Q: What does r2SCAN+rVV10 give for Cs2KNpCl6 (R-3m)?
A: The enthalpy of formation is -2.40 eV atom⁻¹.

Q: What does r2SCAN+rVV10 give for TiNbS4 (P2/m)?
A: The Ti 3d projected DOS at the Fermi level (states/eV per Ti atom) is 0.66, the Nb 4d projected DOS at the Fermi level (states/eV per Nb atom) is 0.93 and the S 3p projected DOS at the Fermi level (states/eV per S atom) is 0.14.